First-principles data

Within PBEsol, Ta$_{2}$NbSiC$_{4}$ (space group P3m1, #156) is found to have a heat of formation of 0.06 eV atom⁻¹.

Na$_{2}$AsH (space group I4mm, #107) was studied in RPA@r²SCAN, where its heat of formation equals -0.44 eV atom⁻¹.

Within MACE-MPA-0 (machine-learned potential), Ba2AuO3 (space group Immm) is found to have a heat of formation of -1.94 eV atom⁻¹.

K$_{2}$Na$_{2}$PbO$_{4}$ (space group C2/m, #12) was studied in rSCAN (remark: doubtful: it includes the strain energy of another functional's geometry), where its heat of formation equals -1.43 eV atom⁻¹.

Within LDA, Pb3Hg2ZnS6 (space group P3m1) is found to have a heat of formation of -0.36 eV atom⁻¹.

Within PET-OMat-S (machine-learned potential), K2MgGeCl6 (space group R-3) is found to have a heat of formation of -1.75 eV atom⁻¹.

WCo$_{2}$B$_{4}$ (space group Immm, #71) was studied in r2SCAN, where its heat of formation equals -0.29 eV atom⁻¹.

Zr2SnN (space group R3m) was studied in r2SCAN, where its heat of formation equals -1.22 eV atom⁻¹.

Cs$_{5}$AgI$_{4}$ (space group I4/mmm, #139) was studied in PET-MAD-S 1.6 (machine-learned potential), where its heat of formation equals -1.49 eV atom⁻¹.

Within r2SCAN, Cs$_{2}$RbRhF$_{6}$ (space group R$\bar{3}$, #148) (remark: doubtful) is found to have a heat of formation of -2.64 eV atom⁻¹.

Within PBEsol, Cs2K2OAt2 (space group I4/mmm) is found to have a heat of formation of -1.35 eV atom⁻¹.

LaCuO$_{2}$ (space group P6$_{3}$/mmc, #194) was studied in SevenNet-l3i5 (machine-learned potential), where its heat of formation equals -2.35 eV atom⁻¹.

Mn$_{6}$AlGaN$_{2}$ (space group Fm$\bar{3}$m, #225) was studied in rMS-RPBEl, where its heat of formation equals -0.23 eV atom⁻¹.

Au$_{4}$PdSn$_{3}$ (space group Pmm2, #25) was studied in LDA (remark: doubtful: it relaxed to a cell whose proportions differ from the given one's by over 8%), where its heat of formation equals -0.01 eV atom⁻¹.

Within BEEF-vdW, ZnAl$_{2}$GeO$_{6}$ (space group P$\bar{3}$m1, #164) is found to have a heat of formation of -2.16 eV atom⁻¹.

Within rVV10, SiSeSF$_{5}$ (space group Cm, #8) is found to have a heat of formation of -2.19 eV atom⁻¹.

Within SCAN+rVV10, TaNb$_{3}$C$_{4}$ (space group Pm$\bar{3}$m, #221) is found to have a heat of formation of -0.64 eV atom⁻¹.

CrRh$_{2}$ (space group P6$_{3}$/mmc, #194) was studied in HSE06, where its heat of formation equals 0.25 eV atom⁻¹.

Cd$_{2}$Hg$_{2}$Se$_{3}$Te (space group R3m, #160) was studied in r2SCAN, where its heat of formation equals -0.45 eV atom⁻¹.

MgVI$_{4}$ (space group R$\bar{3}$m, #166) was studied in PBEsol (remark: doubtful: it includes the strain energy of another functional's geometry), where its heat of formation equals -0.98 eV atom⁻¹.

Ti3C (space group Immm) was studied in PBEsol, where its heat of formation equals -0.47 eV atom⁻¹.

Within PBEsol, KLiTe (space group P$\bar{6}$m2, #187) is found to have a heat of formation of -0.99 eV atom⁻¹.

zinc nitride fluoride (space group I4$_{1}$/amd, #141) was studied in r2SCAN, where its heat of formation equals -0.94 eV atom⁻¹.

Within r²SCAN+rVV10, SrCaSn$_{2}$O$_{6}$ (space group Pmc2$_{1}$, #26) (remark: doubtful: it includes the strain energy of another functional's geometry) is found to have a heat of formation of -2.57 eV atom⁻¹.